We ran HSE06-D3(BJ) on r2SCAN+rVV10 geometries on one H2S molecule on free-standing graphene with a six-atom hole (one ring) (in its physisorption well) (remark: the molecule can also react with the sheet) and found that its magnitude of the largest atomic moment opposing the main one, in its PAW sphere is 0.58 μB and its largest per-atom magnetic moment, absolute size within its PAW sphere is 0.58 μB.